Computed values

Compound, Symmetry, System, Theory, Result
Rb2PdO2 (rubidium palladium oxide), Immm, -, r²SCAN, lowest optical-branch frequency at the BZ center (negative for an imaginary mode) 66.52 1/cm; average lattice thermal conductivity at 300 K 5.692 W/m·K; lattice thermal conductivity (κ_xx + κ_yy + κ_zz)/3 at 300 K with one isotope per element 5.770 W/m·K
LiNa2PO4, I-42m, -, r²SCAN, "lowest optical-branch frequency at the BZ center (negative for an imaginary mode) 132.4 1/cm; orientationally averaged electronic relative permittivity ε_r,∞ 2.266; n_avg (long-wavelength limit, mean over directions) 1.505; birefringence n_∥ − n_⊥ relative to the optic axis -0.007"
YP2 (yttrium phosphide), P6/mmm, -, r²SCAN, lowest optical-branch frequency at the BZ center (negative for an imaginary mode) -121.8 1/cm
Mg-Y-Au-Zn compound MgYAu2Zn2, P-3m1, -, HSE12s, lowest optical-branch frequency at the BZ center (negative for an imaginary mode) 59.86 1/cm
Na2AgBr3 (sodium silver bromide), Immm, -, r²SCAN, "lowest optical-branch frequency at the BZ center (negative for an imaginary mode) 44.25 1/cm; orientationally averaged electronic relative permittivity ε_r,∞ 3.381; n_avg (long-wavelength limit, mean over directions) 1.839"
InAlO3 (indium aluminum oxide), R3m, -, GGA-PBEsol, "lowest optical-branch frequency at the BZ center (negative for an imaginary mode) 180.1 1/cm; orientationally averaged electronic relative permittivity ε_r,∞ 4.011; average lattice thermal conductivity at 300 K 28.17 W/m·K; lattice thermal conductivity perpendicular to the c axis at 300 K 30.10 W/m·K; c-axis phonon thermal conductivity κ_ph at T = 300 K 24.32 W/m·K; lattice thermal conductivity (κ_xx + κ_yy + κ_zz)/3 at 300 K with one isotope per element 28.23 W/m·K"
CdN6 (cadmium nitride), C2, -, r²SCAN, lowest optical-branch frequency at the BZ center (negative for an imaginary mode) 52.20 1/cm
Sr2YS3, P-3m1, -, PET-OMat-S (machine-learned potential), lowest optical-branch frequency at the BZ center (negative for an imaginary mode) 97.46 1/cm
RbCl2 (rubidium chloride), C2/m, -, r²SCAN, lowest optical-branch frequency at the BZ center (negative for an imaginary mode) 31.47 1/cm
VWRhPt, Pmmm, +3% shear strain between [100] and [001], HSE, lowest optical-branch frequency at the BZ center (negative for an imaginary mode) 110.9 1/cm
cubic tantalum monocarbide, -, "(110) biaxial strain, ε = -1%", AM05, lowest optical-branch frequency at the BZ center (negative for an imaginary mode) 571.4 1/cm
Ru-Cu compound RuCu8, I4/mmm, -, GGA-PBEsol, lowest optical-branch frequency at the BZ center (negative for an imaginary mode) 144.0 1/cm
V-Rh compound VRh, Cmmm, "(100) biaxial strain, ε = +4.5%", vdW-DF, lowest optical-branch frequency at the BZ center (negative for an imaginary mode) 106.3 1/cm
Ag2ZnGa, Cmmm, -, r²SCAN, lowest optical-branch frequency at the BZ center (negative for an imaginary mode) -35.43 1/cm
Cu-Rh-Pt-Al compound CuRhPt2Al4, P4mm, -, GGA-PBEsol, lowest optical-branch frequency at the BZ center (negative for an imaginary mode) 65.68 1/cm
KTlHfF6 (potassium thallium hafnium fluoride), P312, -, PET-MAD-S 1.6 (machine-learned potential), lowest optical-branch frequency at the BZ center (negative for an imaginary mode) -41.47 1/cm
ordered In0.5Ga0.5Sb, R3m, -, SevenNet-l3i5 (machine-learned potential), lowest optical-branch frequency at the BZ center (negative for an imaginary mode) 25.77 1/cm
L12 Au3Ni, -, -, r²SCAN, lowest optical-branch frequency at the BZ center (negative for an imaginary mode) 83.73 1/cm
ordered Sn0.4Si0.4Ge0.2, R3m, under uniaxial strain of -2.4% in the [0001] direction, r²SCAN, lowest optical-branch frequency at the BZ center (negative for an imaginary mode) 37.53 1/cm
LaScS3 (lanthanum scandium sulfide), Cmcm, -, GGA-PBEsol, lowest optical-branch frequency at the BZ center (negative for an imaginary mode) 85.14 1/cm
Mg-Ga-Sn compound Mg6GaSn, P4/mmm, -, SevenNet-l3i5 (machine-learned potential), lowest optical-branch frequency at the BZ center (negative for an imaginary mode) 54.73 1/cm
ZrRuAl, P-62m, -, PET-OMat-S (machine-learned potential), lowest optical-branch frequency at the BZ center (negative for an imaginary mode) 113.4 1/cm
XeF2 (xenon(II) fluoride), I4/mmm, -, SevenNet-0+D3(BJ) (machine-learned potential), lowest optical-branch frequency at the BZ center (negative for an imaginary mode) 89.15 1/cm
RaAl2H6 (radium aluminum hydride), R3m, -, GGA-PBEsol, "lowest optical-branch frequency at the BZ center (negative for an imaginary mode) -340.9 1/cm; orientationally averaged electronic relative permittivity ε_r,∞ 4.512; n_avg (long-wavelength limit, mean over directions) 2.124; birefringence n_∥ − n_⊥ relative to the optic axis -0.021"